## calcite CaCO3 [R-3c]
r2SCAN+D3 results
electronic permittivity: 2.64
measured: electronic permittivity = 2.182 (calcite, along c, extrapolated from visible refractive index, refractive index dispersion)